Computed values

compound & symmetry & case & observed & method & result \\
\hline
Ti$_{3}$AlC$_{2}$ & P6$_{3}$/mmc & - & band gap 0 eV (MAX phase, a metal, no gap) & DFT-HSE06 & computed bandgap energy 0.00 eV \\
La2Cr2C3 & C2/m & - & - & PET-OMat-S (machine-learned potential) & E$_{f}$ -0.22 eV/atom \\
SrMgO$_{4}$ & C2 & biaxial ε$_{∥}$ = +1.5%, (100) plane & - & TASK & optical absorption threshold at 10 per micron 5.057 eV; R(589 nm) 6.172 %; index of refraction at 589 nm 1.661; k at 589 nm 0.000; index of refraction at 193 nm 1.657; k at 193 nm 0.118 \\
GaTlF$_{6}$ & R$\bar{3}$ & - & - & DFT-PBEsol & C$_{33}$ 75.71 GPa; C$_{44}$ 42.23 GPa; ν$_{VRH}$ 0.174; polycrystalline P-wave velocity 3.172 km/s; transverse sound velocity v$_{t}$ of the polycrystalline aggregate 1.992 km/s; Debye characteristic temperature from elastic data 274.1 K \\